DFT results

| formula | method | remark | Ec − EF at the interface [eV] | EF − Ev at the interface [eV] |
|---|---|---|---|---|
| monolayer SnO on W(100) | r²SCAN+rVV10 with HSE06 band edges | the sheet didn't stay whole; this method failed a lab check: a barrier's change between two contacts, against spectra | 1.989 | 2.00 |